Computed values

Compound  System  Functional  Remark  Result
gaseous RuCl4  name: ruthenium tetrachloride  ωB97M-V//ωB97X-D3(BJ)  a ground state's spin is unsure  energy change on structural relaxation of the cation after vertical ionization -0.08 eV; energy of the optimised anion relative to the vertically formed anion -1.21 eV
Al_6 cluster on the clean distorted cubic TaN(100) surface  no reaction with the surface  RPBE  the same calculation in r2SCAN+rVV10 missed its lab check; a larger cell may hold a lower, longer shape; a soft, vacancy-free slab, unlike the real crystal  energy of the heaped or upright form less the flat-lying form -0.29 eV
freestanding (011)-oriented nonpolar Pbcn HfO$_2$ thin film with a thickness of 7 cation layers  indices in the a, b, c = 4.9, 5.7, 5.2 Å setting, adsorbate-free  LDA on r2SCAN+rVV10 geometries  not checked against measurements  E$_{surf}$ (mean of both faces) 1.87 J m-2; energy measured from that of the bulk P21/c monoclinic structure 816.1 meV per cation; parent-crystal ΔE vs. bulk monoclinic (P21/c) 184.9 meV per cation; abs(E$_{vac}$(top face) − E$_{vac}$(bottom face)) 0.00 eV
aqueous H$_2$O$_2$ oxidation of the Ge–H bond in the SiGe model cluster Ge(SiH$_3$)(OH)$_2$–H  oxidation by a one-step mechanism, 1 mol dm⁻³ etchant, 3 explicit water molecules added  LC-ωPBE-D3(BJ)/SMD//B3LYP-D4  this method missed its lab check; the change with temperature is unreliable; B3LYP-D4 and ωB97M-V disagree, so the saddle may be misplaced; ωB97M-V's barriers for Ge and SiGe are far above those from measured etch rates  log10(k$_{Eyring}$/s⁻¹) per bond at 80 °C with 1 mol/L etchant -16.5